Simulation summary

formula	symmetry	system	method	remark	result
Pt	Fm-3m	interstitial I, another low site, I next to 6 Pt, 1.97 Å from the nearest ideal Pt site	DFT-r2SCAN	run without spin, though r2SCAN would give the crystal moments; rough, from a coarse k-mesh	relaxation volume 38.2 Å³
single adatom of Cu on Al(111) with one quarter of its top-layer sites taken by Ge	-	-	r²SCAN+rVV10	the adatom is metastable, as it's lower once it enters or rearranges the surface; the added element's arrangement is assumed	shortest adatom–Al bond length at the global-minimum site 2.39 angstrom; vertical adatom height in the most favourable adsorption site, referenced to the clean surface's outermost atom 1.67 angstrom; absolute Hirshfeld spin moment of the adatom at its most stable site 0.00 μ_B
reaction of [Pd(C$_{2}$H$_{7}$NO)(H$_{2}$O)$_{2}$]²⁺ with C$_{2}$H$_{7}$NO in water to give [Pd(C$_{2}$H$_{7}$NO)$_{2}$]²⁺ and 2 H$_{2}$O	-	ligand, in any protonation state: ethanolamine	ωB97M-V/SMD//B3LYP-D4 with 12 explicit outer waters plus a DLPNO-CCSD(T) correction found without them	the same calculation in ωB97M-V/SMD missed its lab check; the method's mean absolute error on like measurements is 2.3 log units	log10 of the stability constant at 25 °C 13.0
trigonal V$_{2}$N	P$\bar{3}$1m	vacancy-assisted In migration, V-site substitutional–vacancy pair, vacancy also on the V site	DFT-r2SCAN	-	QTAIM charge of In in the ground-state configuration -0.24 e; magnetic moment of In in the lowest-energy state 0 μ_B; defect relaxation volume in the ground state 7.0 Å³; d$_{min}$(In-V) in the lowest-energy configuration 2.56 angstrom; d$_{min}$(In-N) in the lowest-energy configuration 2.73 angstrom
aqueous complexation of [Ce(H$_{2}$O)$_{8}$]³⁺ with the dianion C$_{5}$H$_{7}$NO$_{4}$²⁻ yielding [Ce(C$_{5}$H$_{7}$NO$_{4}$)(H$_{2}$O)$_{5}$]⁺ plus 3 H$_{2}$O	-	ligand, in any protonation state: L-glutamate	r²SCAN-D4/SMD//B3LYP-D4 with 12 explicit outer waters	the same calculation in ωB97M-V/SMD missed its lab check; the method's mean absolute error on like measurements is 2.9 log units; Ce's f orbital was held fixed, which can move it by several kJ/mol	log10 of the stability constant at 25 °C 9.4
one Sc atom filling a single Si vacancy 0.6 Å beneath the Co/Si-terminated (100) facet of CoSi	-	-	BEEF-vdW on rescaled rev-vdW-DF2 geometries	the same calculation in rev-vdW-DF2 missed its lab check on pure metals	ΔE$_{seg}$ (this site minus the equivalent site at 4.4 Å depth) -0.89 eV
migration of the complex of substitutional Cu and a vacancy on Al sites along the Σ3 (111) symmetric tilt grain boundary about [1$\bar{1}$0] in CsCl-structured RhAl	-	-	RPBE	not checked against measurements	ΔE$_{seg}$ (reference: same defect in bulk RhAl, negative = segregation favored) -0.64 eV
IrH(CO)$_{4}$(ads) → Ir(CO)$_{4}$(ads) + H(ads) on Ir(111) at a NH precoverage of 5.8 nm⁻²	-	surface cell area 1.03 nm²	rev-vdW-DF2	this method missed its lab check on clean surfaces' barriers; the layer rearranges into a higher form than its reference, and a lower one may exist; the clean surface's value is doubtful	change in transition-state energy from the clean surface, with both energies relative to the gas 0.61 eV
reaction AlH3(N(CH3)3)* → AlH2(N(CH3)3)* + H* on Ru(0001) precovered with 1.3 hfac per nm²	-	1.59 nm² cell, hfac: hexafluoroacetylacetonate	optB88-vdW//rev-vdW-DF2	the same calculation in rev-vdW-DF2 missed its lab check on clean surfaces' barriers	transition-state level on the energy profile, with the gas-phase reactant as zero -4.44 eV
pre-reaction complex of the gas-phase ligand exchange HfHI$_{3}$ + BH$_{3}$ → HfH$_{2}$I$_{2}$ + BH$_{2}$I	-	2S+1 = 1	PW6B95-D3(BJ)//ωB97X-D3(BJ)	not checked against measurements	ΔH(298 K) relative to separated reactants -232.3 kJ mol⁻¹
gaseous ZrH4	-	name: zirconium tetrahydride	B2GP-PLYP-D3(BJ)//ωB97X-D3(BJ)	this method's mean absolute error is over its lab check's limit	adiabatic electron affinity 0.87 eV
a-InGaZnO (In:Ga:Zn = 1:3:6)	-	O atom (bonded to 1 Ga and 3 Zn; 3.60 Å from the defect) at interstitial H (charge +1; as a hydroxyl; nearest metals Zn at 2.3 Å, Ga at 2.5 Å, Ga at 2.6 Å, Zn at 2.7 Å and Ga at 3.1 Å)	DFT-r2SCAN	such values missed their lab check; a learned potential made the glass	¹⁷O C_Q -2.18 MHz; electric-field-gradient (EFG) asymmetry η 0.85
H-covered 4H-SiC(0001) with bilayer steps, apart from the reacting sites	-	reaction H(g) + CH3* → CH4(g) (abstraction by a radical) at a surface C atom at a step's edge, H on an adjacent C, 2.62 nm² surface cell	RPBE//r²SCAN+rVV10	not checked against measurements	adsorption energy before reaction, E(adsorbed) − E(separated) 0.10 eV; E(adsorbed products) − E(separated reactants), before desorption -1.78 eV; ΔE$_{des}$ of the gaseous product -0.09 eV
monoclinic InGaZnO$_{4}$	P2/m	$\mathrm{V_{In}}$–$\mathrm{N_{O}}$ complex, Ga and Zn ordered in rows, charge +1, spin 1/2, on the In site with 6 O at a mean 2.19 Å and the O site with 1 Ga and 3 In at a mean 2.15 Å, about C1 symmetry, nucleus: N with 2 O at 1.37 to 1.38 Å, part of the defect and with the most spin	PBEsol on HSE06 geometries	-	isotropic ¹⁴N hfcc 27.7 MHz; ¹⁴N anisotropic hyperfine constant b (A∥ = a + 2b) 38.4 MHz; C$_{Q}$(¹⁴N) 4.96 MHz; Voronoi atomic spin population ρ 0.646 electrons
N-doped InAs (F-43m, 6.25% of As sites substituted, 1.1×10²¹ cm⁻³)	-	non-SOC calculation, ordered array of charge-neutral dopants, undoped r2SCAN+rVV10 cell parameters	HSE06 on r²SCAN geometries	this method missed its lab check; the doped cell's gap is inverted; the doped cell is a semimetal	theoretical energy gap change due to doping, between the band edges of host character -0.448 eV
interstitial H in amorphous In-Ga-Zn oxide (In:Ga:Zn = 3:1:1)	-	168-atom sample no. 7, Fermi level at the conduction band minimum, against ½H2	HISS	a learned potential made the glass; the activation energy is too high, to judge by measurements	formation plus migration energy for long-range diffusion, from the lowest-energy site, charge state +1 0.09 eV
organosilicate glass (SiCOH) with CH3/Si = 1/3 (Si$_{30}$C$_{10}$O$_{55}$H$_{30}$ model)	-	reaction Si-O + CH3OH → Si-OCH3 + H-O of one molecule with one Si-O bond, representative 1.64 Å Si–O bond in the empty glass, attacked Si with 3 O + 1 C, leaving O with 2 Si at 132° to the bond	r²SCAN+rVV10	the glass is a bond-switching model	net Bader charge of the silicon atom under attack 3.15 e; Bader charge on the leaving O atom -1.64 e
non-crystalline TiSi$_{2}$O$_{6}$	-	reaction Si-O + H2O → Si-OH + H-O of one molecule with one Si-O bond, one representative site, d(Si–O) = 1.61 Å, ∠Si–O–Si = 155°, attacked Si bound to 4 O, leaving O to 2 Si	rev-vdW-DF2 on r²SCAN+rVV10 geometries	the same calculation in r2SCAN+rVV10 missed its lab check on reaction energies; a learned potential made the glass; other bonds change too; the search is unsure in glasses with a metal	ΔE$_{r}$ with respect to the isolated gas molecule and the empty glass host (exothermic if < 0) -0.13 eV
boron at the (110) twist boundary (Σ3) of bcc tungsten	-	interstitial solute, N/A = 1.17 nm⁻²	LAK + Landauer transport	the same calculation in r2SCAN missed its lab check on pure metals' clean boundaries; the functionals differ widely on the added resistance; may not be converged	solute-induced increase in specific grain boundary resistance -0.38 fΩ m²; area-specific resistance 1.69 fΩ m²; mean electron reflectivity 54.1 %; Landauer–Büttiker conductance per unit area 0.3206 ×10¹⁵ S/m²
pristine (110) facet of Ta	-	ordered monolayer of the alkyne C8H6 (R-C≡CH → RCC* + ½ H2, R = phenyl), 5.21 molecules/nm², 2 per cell	r²SCAN+rVV10 on rev-vdW-DF2 geometries	not checked against measurements	monolayer formation energy per molecule from the uncoated substrate and the vapor (negative values favorable) -4.26 eV; φ (uncoated substrate) 5.00 eV
InAlP2	P-4m2	interstitial As	DD-RSH-CAM	a lower state may be missing; this method missed its lab check on levels	zero-phonon energy for hole capture at a centre of charge 0 1.23 eV; reorganization energy for hole capture by the q = 0 defect 0.92 eV
amorphous ternary oxide containing gallium and zinc in a mole ratio of 1 to 5	-	O atom (neighbours Zn at 1.92 Å (which has 4 O), Zn at 1.97 Å (4 O), Zn at 1.98 Å (5 O), Zn at 2.25 Å (5 O)), quenched configuration 7, free of defects, after an energy-lowering rearrangement, broadening width 1 eV, measured ZnO peak used as the energy calibration standard	r²SCAN with a full core hole	not checked against measurements; a learned potential made the glass	σ$_{peak}$ (O K-edge absorption, 1st of 2 peaks) 1.21 Mb; absolute height of the 2nd of 2 peaks in the oxygen K-edge absorption spectrum 0.63 Mb
single Al atom adsorbed on the Cu(110) surface at a biaxial tensile strain of 3%	-	-	DFT-PBEsol	not checked against measurements; the adatom is metastable, as it's lower once it enters or rearranges the surface	activation energy for adatom hopping along the easiest direction 0.169 eV; E$_{a}$ for hopping along the second-fastest diffusion direction 1.132 eV; adatom–surface atom exchange barrier, E$_{ex}$ 0.192 eV
bare anatase TiO2(101)	-	surface O atom (bonded to 2 Ti, and to Si of the adsorbate; 0.1 Å above the adsorbate-free surface's top heavy atom) beside reacted SiH2Cl2 (split into ClH2Si (on O and Ti) and Cl (on Ti)), coverage 0.86 per nm²	HSE06 ΔSCF on r²SCAN+rVV10 geometries	its lab check passed, but had no case like this; other products may be lower	O 1s core ionization energy (relative to the vacuum level of the surface with no adsorbate, calibrated using one experimental peak) 536.73 eV; oxygen 1s core-electron binding energy shift (ΔCEBE) from the same level in the substrate 1.08 eV
extra lanthanum atom in porous organosilicate glass (SiCOH) with a 2:3 methyl-to-Si ratio	-	electron chemical potential at midgap	DFT-r2SCAN	not checked against measurements; the glass is a bond-switching model; a higher charge may be more stable	energetically favoured charge state 1 e
Ca-substituted wurtzite ZnO (8.33% cation-site substitution)	-	film orientation (0001), biaxial strain -2%, one Zn$_{44}$Ca$_{4}$O$_{48}$ SQS, switching path: uniform, via layered hexagonal	HSE06 on r²SCAN+rVV10 geometries	not checked against measurements	ferroelectric switching barrier 334.4 meV per formula unit
SiHCl$_{3}$(ads) → SiHCl$_{2}$(ads) + Cl(ads) on Si-terminated CoSi$_{2}$(111), iPr-dad-precovered at 0.7 nm⁻²	-	1.49 nm² cell, iPr-dad: 1,4-diisopropyl-1,4-diazabutadiene	optB88-vdW//rev-vdW-DF2	the same calculation in rev-vdW-DF2 missed its lab check on clean surfaces' barriers	energy barrier for the surface reaction from the adsorbed initial state 0.76 eV; E$_{a}$ of the reverse step, with the products adsorbed apart as the reference 1.62 eV; transition-state level on the energy profile, with the gas-phase reactant as zero 0.12 eV
the reaction Al(Me-amd)I2* → AlI2* + Me-amd* on Al/Co-terminated CoAl(110)	-	Me-amd: N,N'-dimethylacetamidinate	harmonic transition-state theory on optB88-vdW//rev-vdW-DF2	the same calculation in rev-vdW-DF2 missed its lab check on barriers; close to its periodic image, so may depend on the cell's size; only an estimate, as no saddle converged; further bonds break past the saddle	log10 of the reactive sticking coefficient at 300 °C -1.3
SiMe4 adsorbed on bare rutile SnO2(110)	-	0.78 intact molecules per nm²	r²SCAN+rVV10	not checked against measurements; depends on the slab's thickness	ΔE$_{ads}$ (negative means binding) -1.17 eV
the gas-phase protolysis MoHCl3 + H2 → MoH2Cl2 + HCl	-	-	PBE0-D3(BJ)//ωB97X-D3(BJ)	the same calculation in ωB97M-V missed its lab check on transition metals' reaction enthalpies	enthalpy change from reactants to products at 298 K 130.5 kJ mol⁻¹
ferroelectric orthorhombic HfO$_{2}$	-	$\mathrm{C_{O}}$, at the O site with 4 Hf neighbors (average distance 2.18 Å), spin moment 0 μB in the +6 charge state and 1 μB in the +5 charge state, with the +6 charge state in a metastable structure	HISS	it has rearranged away from the named sites; one charge is never the lowest (negative U); an unsure charge correction; a lower structure may be missing; such values missed their lab check	vertical emission energy for radiative capture of an electron by the defect in charge state +6 2.35 eV; vertical absorption energy for exciting an electron from the defect at charge +5 to the conduction band 6.94 eV; optical ionization energy (vertical) for hole detrapping from charge +6 4.62 eV
β-Si$_{3}$N$_{4}$(0001) functionalized with NH$_{2}$ at 6.0/nm² and NH at 6.0/nm²	-	band of the antisymmetric C-H stretch of CH3 bonded to N (the lower in wavenumber of 2 such; 2 modes per cell) at the reacting site after the step N-Hf(NH2)(NMe2)2* + NH3 → N-Hf(NH2)2(NMe2)* + HNMe2 (earlier: Hf(NMe2)4 binds at N-H and loses NMe2 as HNMe2, then NH3 replaces the grafted group's NMe2 with NH2, releasing HNMe2), cell area 1.5 nm²	DFT-PBEsol	another conformer than in r2SCAN+rVV10; the product may have lower forms	mean bond distance of the stretching bonds 1.114 angstrom